{"compound": "β-Si3N4(0001) surface with 6.0 OH groups and 6.0 NH groups per nm²", "system": "etch step (*N)2(*NH)SiF + HCl(g) → (*N)(*NH)SiClF + *NH (HCl breaking the Si-N back bond (to *N)), periodic slab with a lateral area of 1.50 nm²", "method": "HSE06-D3(BJ)//r²SCAN+rVV10", "remark": "not checked against measurements; the surface is metastable, as it has a lower form", "reactant adsorption energy (negative if bound) [eV]": -0.30, "product energy relative to the separated reactants [eV]": 1.16, "ΔE_rxn (separated reactants → product, best site found) [eV]": 0.58}
{"compound": "AlB2-type NbB2", "system": "grain-boundary-free, perfectly rough surfaces (p = 0), orientationally averaged", "method": "r²SCAN + SOC + a Boltzmann size-effect model", "remark": "not checked against measurements; its bulk resistivity comes from a calculation that missed its lab check", "film resistivity ρ at t = 5 nm, T = 295 K [uOhm cm]": 15.8, "film resistivity ρ at t = 10 nm, T = 295 K [uOhm cm]": 12.8, "film resistivity ρ at t = 20 nm, T = 295 K [uOhm cm]": 11.3, "film resistivity ρ at t = 50 nm, T = 295 K [uOhm cm]": 10.4}
{"compound": "LuB2C", "space_group": "Pbam", "system": "r2SCAN structure, axes c < a < b", "method": "r²SCAN + SOC", "ρλ along the a axis at constant λ [×10⁻¹⁶ Ω m²]": 19.7, "b-axis ρ₀λ figure of merit in the constant-mean-free-path approximation [×10⁻¹⁶ Ω m²]": 28.8, "ρ₀λ product along c (constant mean free path approximation) [×10⁻¹⁶ Ω m²]": 12.9, "constant-mean-free-path ρλ (harmonic mean over the three principal axes) [×10⁻¹⁶ Ω m²]": 18.4}
{"compound": "gas-phase reaction CH3CH(CH3)NC(CH3)NC(CH3)CH3 → CH3CH(CH3)NCCH2 + CH3C(CH3)NH", "method": "r²SCAN+rVV10//PBE0-D3(BJ)", "remark": "not checked against measurements", "reaction enthalpy ΔrH at T = 298 K [kJ/mol]": 131.6}
{"compound": "amorphous SiO2", "system": "one CH4 molecule, at one cell's lowest site, centred 3.38 Å from the nearest atom of the undisturbed glass, closest contact H to O 2.82 Å, at rest", "method": "r²SCAN+rVV10", "remark": "a learned potential made the glass", "guest harm. vib. freq. (13th highest, glass fixed) [cm-1]": 70}
{"compound": "surface reaction AlCl(ads) → Al(ads) + Cl(ads) on Al/Ni-terminated NiAl(110)", "method": "rev-vdW-DF2", "remark": "this method puts whole depositions too far uphill", "energy change of the surface reaction, each species adsorbed on its own [eV]": 1.08}
{"compound": "dissociative electron attachment to gas-phase BFI2 yielding BFI⁻ + I", "method": "r²SCAN-D4//ωB97X-D3(BJ)", "remark": "not checked against measurements", "thermochemical onset at 0 K [eV]": 1.59}
{"compound": "gaseous CCl3O", "system": "name: trichloromethoxy radical", "method": "ωB97M-V//ωB97X-D3(BJ)", "contribution of oxygen 2p atomic orbitals to the molecular orbital that loses an electron on vertical ionization [%]": 61, "contribution of chlorine 3p atomic orbitals to the molecular orbital that loses an electron on vertical ionization [%]": 38, "root-mean-square (RMS) radius of the orbital from which the electron is removed in vertical ionization [Å]": 1.7}
{"compound": "gaseous CFBr2⁺", "system": "singlet, cation of: dibromofluoromethyl radical", "method": "ωB97X-D3(BJ)", "Hirshfeld charge of the carbon atom [e]": 0.20, "Hirshfeld charge of the fluorine atom [e]": 0.08, "net charge on each Br atom from Hirshfeld population analysis [e]": 0.36}
{"compound": "bare (110) face of tungsten", "system": "reaction HfCp(NMe2)3 → Hf(C5H5)(NMe2)2* + NMe2* (HfCp(NMe2)3 = (cyclopentadienyl)tris(dimethylamido)hafnium) at a full inhibitor layer of octylphosphonic acid (bound by OctPO3H2 → PC8H18O3* + ½ H2; 5.4 per nm²), less one molecule per cell,, A = 1.48 nm², P = 10 Pa", "method": "transition-state theory on r²SCAN+rVV10", "remark": "not checked against measurements; a surface atom is drawn up, over an unknown barrier; from a constrained structure, not a true saddle; the inhibitors move aside, over an unknown barrier; the reference layer relaxed to a lower form; with estimated vibrations", "log10 of the frequency factor for reaction of the adsorbed molecule in s⁻¹ at 250 °C": 8.2, "base-10 logarithm of the unimolecular rate constant from the adsorbed state in s⁻¹ at 250 °C": -81.3}
{"compound": "gas-phase reaction [GaBr]2 → 2 GaBr", "method": "ωB97M-V//PBE0-D3(BJ)", "ΔH_298K of dissociation [kJ/mol]": 60.1, "ΔGr at 298 K and 1 bar [kJ/mol]": 22, "ΔGr at 500 K and 1 bar [kJ/mol]": -6, "ΔGr at 700 K and 1 bar [kJ/mol]": -34}
{"compound": "In-Ga-Zn oxide (amorphous, 1:3:2 metal atomic ratio)", "system": "Ga atom (bonded to 4 O at 1.80 to 1.86 Å), defect-free quenched configuration #5", "method": "r²SCAN with semicore states", "remark": "such values missed their lab check; a learned potential made the glass", "⁷¹Ga quadrupolar coupling constant C_Q [MHz]": -14.3}
{"compound": "cubic Rh", "space_group": "Fm-3m, #225", "system": "stretched along [100] with all other stress components relaxed to a constant 8 GPa hydrostatic pressure, stress and strain in excess of their hydrostatic values", "method": "r2SCAN", "remark": "not checked against measurements; run without spin, though a magnetic state lies lower at the highest stress; in r2SCAN an instability sets in before the peak", "ideal tensile strength σ_ideal at the first Cauchy stress maximum [GPa]": 42.7, "engineering strain corresponding to the ideal tensile strength [%]": 32.5}
{"compound": "an O vacancy in amorphous InGaZnO4 (cooled at 270 K/ps)", "system": "mean over 3 sites with 2 In + 1 Ga + 1 Zn around the O site, Fermi level at the conduction band minimum, against ½O2", "method": "HSE06", "remark": "a learned potential made the glass; not checked against measurements; some of its traps are shallow in r2SCAN, and may ionise in a larger cell", "defect formation energy E^f[X^q] for q = 0 [eV]": 3.49}
{"compound": "otherwise clean Si(001)-2×1, calculated in a cell of four dimers", "system": "reaction Cl* + H* → HCl(g) (recombinative desorption) at neighbouring atoms of two dimers in one row (Si-Cl and Si-H), 1.18 nm² cell", "method": "r²SCAN+rVV10", "remark": "this method missed its lab check on barriers; no saddle was found", "barrier height [eV]": 2.80}
{"compound": "aqueous cleavage of the Si-Si bond of SiH-Si under the dimer of a nine-atom cage cut from Si(100) and capped with H (a cluster model of silicon) by HF", "system": "plus 3 explicit H2O, etchant conc. 1 M, proceeding directly with no adduct on a path other than the lowest found", "method": "r²SCAN-D4/SMD//B3LYP-D4", "remark": "this method missed its lab check", "overall free-energy barrier ΔG‡ (25 °C, largest climb from the reactants or any earlier minimum) [kJ/mol]": 116.9}
{"compound": "4H-SiC", "space_group": "P63mc", "system": "interstitial Ar", "method": "HSE06", "remark": "the carriers may be the host's own; a lower state may be missing; this method missed its lab check", "most positive thermodynamically stable charge state [e]": 2, "lowest stable charge state [e]": 0.00}
{"compound": "wurtzite AlN doped with 8.33% Y on the cation sites, with the dopants aligned in continuous columns along the c axis", "system": "Al44Y4N48 cell at its equilibrium lattice parameters", "method": "PBEsol", "static dielectric constant perpendicular to c at fixed strain": 9.07, "ε∥(0) for E ∥ c at fixed strain": 10.60}
{"compound": "aqueous In(OH)2(H2O)-SbH2 + OH⁻ reaction (In–Sb cleavage, InSb cluster model)", "system": "hydrolytic pathway, 1 M etchant, 3 added explicit waters", "method": "ωB97M-V/SMD//B3LYP-D4", "remark": "this method missed its lab check; includes the metal's uptake of water; the metal may hold too few waters", "ΔG of the reactant complex vs. separated reactants (25 °C) [kJ/mol]": -33.8, "Gibbs energy of the intermediate relative to the separated reactants (with the bond broken and no new group other than water on the metal, 25 °C) [kJ/mol]": 57.6, "Gibbs energy ΔG of transition state 2 (transfer of hydrogen) relative to the infinitely separated reactants at 25 °C [kJ/mol]": 90.3, "Gibbs free energy of the product complex relative to the separated reactants at 25 °C [kJ/mol]": 20.7}
{"compound": "rock-salt TaC", "space_group": "Fm-3m", "system": "O migration by the interstitial mechanism, path: the lowest for long-range travel", "method": "r2SCAN", "remark": "not checked against measurements", "migration barrier Em [eV]": 0.93, "pressure derivative of the migration barrier, dE_m/dP [Å³]": -0.6, "strain derivative of the migration barrier for biaxial strain in the (001) plane (tensile positive) [meV/%]": 22, "strain coefficient of the migration energy under uniaxial tension along [100] [meV/%]": 9}
{"compound": "a single Cu adatom on one layer of pseudomorphic Pd on Cu(111)", "method": "transition-state theory on RPBE", "remark": "not checked against measurements; the adatom is metastable, as it's lower once it enters or rearranges the surface; the adatom is partly embedded, or the surface buckles under it; the added element's arrangement is assumed; the prefactor is assumed, and may be tenfold off; only a scale, as the barrier is under 3 kT", "single-path hopping rate in the most favorable direction at 25 °C [s⁻¹]": 1e+12, "single-path hopping rate in the most favorable direction at 100 °C [s⁻¹]": 1.8e+12, "single-path hopping rate in the most favorable direction at 250 °C [s⁻¹]": 3.8e+12, "single-path hopping rate in the most favorable direction at 400 °C [s⁻¹]": 6.2e+12}
{"compound": "Al-doped Pca21 Hf0.5Zr0.5O2 (Al_Hf + V_O pair at a head-to-tail 90° DW, wall plane (011))", "system": "a twin that exchanges b and c, by the operation (a,c,b), cations ordered in planes that alternate along a, charge +1, defect at (0, 0, 0) and (0.25, -0.25, -0.25) of the non-polar parent's cell, 3-fold O site, one defect per 75 Å² of wall", "method": "PBEsol on r²SCAN+rVV10 geometries", "remark": "not checked against measurements; the periodic cell distorts the wall's potential step; uncorrected for its images' field, which can attract the wall", "magnitude of the energy change of the defect from one domain to the other [eV]": 0.000}
{"compound": "GaN (P63mc) with Si on 6.25% of the Ga sites (2.7×10²¹ cm⁻³)", "system": "periodic array of neutral dopants, at the undoped r2SCAN lattice, no spin-orbit coupling", "method": "HSE06 on r²SCAN geometries", "remark": "not checked against measurements", "height of the Fermi level above the conduction band bottom for rigid-band doping of the pure crystal to the same free-electron density [eV]": 1.897, "rigid-band density of states at the Fermi level of the undoped host at the same electron concentration [per eV per cm³]": 3.6e+21}
{"compound": "cubic Ir", "space_group": "Fm-3m, #225", "system": "isolated 0.67 nm thick (111) slab, thickness: 3 atomic layers, adsorbate: N (ordered, top side only), coverage: 7.8 atoms/nm²", "method": "RPBE on rescaled r²SCAN geometries", "density of states at the Fermi energy per conductor atom [states/(eV atom)]": 1.04}
{"compound": "amorphous Al2O3 with 7.2×10¹⁴ OH/cm²", "system": "inhibitor layer of dichlorodimethylsilane (bound by SiMe2Cl2 + H* → SiC2H6Cl* + HCl), surface cell area 1.11 nm², 0.9 molecules nm⁻²", "method": "r²SCAN+rVV10", "remark": "one patch of a glass that a learned potential made; the slab has a lower form", "fractional surface coverage by the molecules' van der Waals spheres": 0.26, "diameter of the largest gap in the layer [Å]": 8.0, "⟨z_top⟩ of the adsorbed molecules relative to the surface [Å]": 3.4}
{"compound": "gaseous NbEtCl4⁻", "system": "doublet, anion of: tetrachloro(ethyl)niobium", "method": "ωB97X-D3(BJ)", "lowest Hirshfeld spin population among the chlorine atoms": 0.00, "maximum Hirshfeld spin population ρs(Cl)": 0.06}
{"compound": "P21/c Hf0.5Zr0.5O2 with 6.25% of the cations replaced by Ba, charge-balanced by O vacancies at 3.12% site concentration", "system": "σ = 0, single SQS configuration, Hf15Zr15Ba2O62", "method": "LDA", "remark": "not checked against measurements", "average high-frequency dielectric constant ε∞": 5.11}
{"compound": "adsorbed IrF6 on Al/Ir-terminated IrAl(110)", "method": "rev-vdW-DF2", "remark": "the surface itself rearranges; some starts fell apart, so it may be short-lived", "ΔE_ZPE,ads [eV]": -0.02, "net adsorbate charge (Bader partitioning of the electron density) [e]": -2.52, "adsorption-induced work function shift Δφ for a surface area of 1.02 nm² per adsorbate [eV]": 0.99, "ω_max of the adsorbate (harmonic) [cm-1]": 625}
{"compound": "dissociation of adsorbed CH2CCHC(CH2)O into adsorbed CH2CCHCCH2 and O on Ni/Si-terminated NiSi(010) (b < a < c setting)", "method": "r²SCAN+rVV10//rev-vdW-DF2", "remark": "not checked against measurements", "energy change of the surface reaction, each species adsorbed on its own [eV]": -1.00}
{"compound": "Co", "space_group": "Fm-3m", "system": "free-standing 0.2 nm thick (111) film, 1 atomic layer", "method": "r²SCAN on rescaled PBEsol geometries", "density of states at the Fermi level [states/(eV atom)]": 2.10}
{"compound": "bare TiN(100)", "system": "reaction benzaldehyde → C7H5O* + H* (by C-H scission, on the surface's metal atoms), 1.16 nm² cell, gas at 10 Pa", "method": "transition-state theory on r²SCAN+rVV10", "remark": "this method missed its lab check on sticking probabilities; assumes that the H is carried off; the product is barely a minimum", "base-10 logarithm of the per-site net rate in s⁻¹ at 150 °C, assuming no competing reactions": -8.4, "base-10 logarithm of the per-site net rate in s⁻¹ at 250 °C, assuming no competing reactions": -4.2, "base-10 logarithm of the per-site net rate in s⁻¹ at 350 °C, assuming no competing reactions": -1.3, "base-10 logarithm of the per-site net rate in s⁻¹ at 450 °C, assuming no competing reactions": 0.7}
{"compound": "a free-standing (001) film of 6 cation layers cut from monoclinic (P21/c) Hf0.5Zr0.5O2", "system": "Hf and Zr in alternate planes, with 2 × (O replaced by 2 F) on each face per 27 Å² cell", "method": "r²SCAN+rVV10", "remark": "not checked against measurements", "surface stress along the 5.11 Å cell edge (tensile positive) [N/m]": -0.55, "surface stress σs perpendicular to the 5.11 Å cell vector (negative if compressive) [N/m]": -0.66, "magnitude of the surface shear stress along the 5.11 Å cell edge [N/m]": 1.40}